[GGA-PBEsol] Si4CSn3 (Pmm2), -1% (001) biaxial strain: calculated band gap = 0.00 eV
[GGA-PBEsol] Ca2Ge4Se3S3 (P2/m), with the lattice vectors of Ca2Sn4Se3S3: calculated band gap = 0.72 eV
[r²SCAN] Y2Co4Si3P (P4mm), spin-restricted: calculated band gap = 0.00 eV
[HSE] Hf3NbCN3 (Amm2), -1.5% biaxial strain in the (001) plane: calculated band gap = 0.00 eV